First-principles data

Q: What does r2SCAN on HSE06 geometries give for the Zr_Hf-Al_Hf complex in monoclinic HfO2 (P21/c) (charge 0, spin 1/2, about C1 symmetry, nucleus: O with 3 Hf at 2.02 to 2.16 Å, 2.93 Å from the atom with the most spin) (remark: a lower, rearranged state exists)?
A: The quadrupole coupling eQVzz/h of ¹⁷O is -1.00 MHz and the net spin on the atom (in its Voronoi cell) is 0.031 electrons.

Q: What does hybrid DFT (HSE06) give for a Pd_Ga center in beta-Ga2O3 (C2/m) (charge 0, spin 1/2, on the Ga site with 6 O at a mean 2.00 Å, about C1 symmetry, nucleus: O with 3 Ga at 1.88 to 2.13 Å and 1 Pd at 2.00 Å, 2.0 Å from the atom with the most spin) (remark: the sign means little, as η is near 1)?
A: The quadrupole coupling eQVzz/h of ¹⁷O is -3.16 MHz and the field-gradient asymmetry η is 0.98.

Task: estimate the r2SCAN on HSE06 geometries result for Sn on Si's site next to interstitial Cu in alpha-quartz SiO2 (P3221) (charge +2, spin 1/2, about C1 symmetry, nucleus: O with 1 Si at 1.67 Å, 1 Sn at 1.97 Å and 1 Cu at 2.09 Å, 2.09 Å from the atom with the most spin).
Answer: quadrupole coupling eQVzz/h of ¹⁷O 5.41 MHz and net spin on the atom (in its Voronoi cell) 0.057 electrons

Q: What does r2SCAN on HSE06 geometries give for the Y_Zr-Ta_Hf complex in HfZrO4 (hafnium zirconium oxide) (Pc) (polar orthorhombic phase, Hf and Zr in alternate (001) planes, charge -1, spin 1/2, about C1 symmetry, nucleus: O with 1 Ta at 2.14 Å, 2 Zr at 2.14 to 2.28 Å and 1 Hf at 2.22 Å, 2.14 Å from the atom with the most spin)?
A: The quadrupole coupling eQVzz/h of ¹⁷O is 0.93 MHz and the net spin on the atom (in its Voronoi cell) is 0.037 electrons.

Task: estimate the PBEsol on HSE06 geometries result for the F_O-F_O complex in zircon (ZrSiO4) (charge +1, spin 1/2, about C2 symmetry, nucleus: O with 1 Si at 1.61 Å and 2 Zr at 2.14 to 2.20 Å, 2.14 Å from the atom with the most spin, mean of 2 alike) (remark: this charge is never the stable one; the sign means little, as η is near 1).
Answer: quadrupole coupling eQVzz/h of ¹⁷O -2.58 MHz

Task: estimate the PBEsol on HSE06 geometries result for a Sb_La center in hexagonal La2O3 (P-3m1) (charge -1, spin 1/2, about Cs symmetry, nucleus: O with 5 La at 2.43 to 2.82 Å, 2.8 Å from the atom with the most spin) (remark: this charge is never the stable one; the sign means little, as η is near 1).
Answer: quadrupole coupling eQVzz/h of ¹⁷O 0.24 MHz

Task: estimate the DD-PBE0 on HSE06 geometries result for Y on Hf's site next to a vacancy of O in HfSiO4 (I41/amd) (charge 0, spin 1/2, about Cs symmetry, nucleus: O with 1 Si at 1.63 Å and 2 Hf at 2.11 to 2.31 Å, 3.29 Å from the atom with the most spin, mean of 2 alike) (remark: this charge is never the stable one; the sign means little, as η is near 1).
Answer: quadrupole coupling eQVzz/h of ¹⁷O -3.01 MHz

Task: estimate the r2SCAN on HSE06 geometries result for a Sc_Si center in Si2N2O (Cmc21) (charge +1, spin 1, about C1 symmetry, nucleus: O with 2 Si at 1.61 to 1.64 Å, 2.64 Å from the atom with the most spin).
Answer: quadrupole coupling eQVzz/h of ¹⁷O -4.88 MHz and net spin on the atom (in its Voronoi cell) 0.028 electrons